First-principles data

DFT-PBE predicts that a neutral v_{Co} center (site 2 of 3) in Fe₆Co₅Ni (space group Pmmm) (24-atom cell) has a near-Fermi-level density of states (DOS, window half-width ≈ 0.4 eV) of 0.806 states/eV per atom, a spin polarization around the Fermi energy of -61.99 %, a total magnetic moment per cell of 50.75 Bohr magnetons and a largest local spin magnetic moment μ_spin of 2.837 Bohr magnetons.

DFT-PBEsol predicts that a W_{Cr} center in LaCrGe₃ (space group P6₃/mmc) (25% W) has a near-Fermi-level density of states (DOS, window half-width ≈ 0.4 eV) of 0.430 states/eV per atom, a spin polarization around the Fermi energy of -0.12 %, a total magnetic moment per cell of 4.546 Bohr magnetons and a largest local spin magnetic moment μ_spin of 1.654 Bohr magnetons.

DFT (r2SCAN) gives a neutral Cᵢ center in hexagonal close-packed Ag (36-atom cell) a near-Fermi-level density of states (DOS, window half-width ≈ 0.4 eV) of 0.260 states/eV per atom.

rVV10 gives a Ta_{Zr} center in ZrMoTe₄ (space group P2₁/m) (25% Ta) a near-Fermi-level density of states (DOS, window half-width ≈ 0.4 eV) of 0.449 states/eV per atom.

DFT-PBEsol predicts that alpha-ThSi₂ has a near-Fermi-level density of states (DOS, window half-width ≈ 0.4 eV) of 0.689 states/eV per atom.

DFT (r2SCAN) gives half-Heusler DyNiSb (remark: doubtful) a near-Fermi-level density of states (DOS, window half-width ≈ 0.4 eV) of 1.407 states/eV per atom and a spin polarization around the Fermi energy of -89.60 %.

DFT-PBE gives Sc2PCl3 (space group P4/mmm) (remark: doubtful) a near-Fermi-level density of states (DOS, window half-width ≈ 0.4 eV) of 0.289 states/eV per atom.

DFT (LDA) predicts that a neutral Va_{Si} center (next to 5 Si, 2 Ti and 3 V) in TiVSi₄ (space group P2/c) (24-atom cell) has a near-Fermi-level density of states (DOS, window half-width ≈ 0.4 eV) of 0.439 states/eV per atom.